Simulation summary

optB88-vdW gives a sheet of CoBr2 (uniaxial ε = +1.6% along the shortest lattice translation) a work function of 5.9 eV.
rev-vdW-DF2 predicts that a sheet of TaMo3SeTe7 (remark: doubtful) has a work function of 4.6 eV.
WC gives a sheet of TaWSe4 a work function of 5.5 eV.
PBEsol gives a sheet of ZrMoSe2Te2 (remark: doubtful) a work function of 4.6 eV.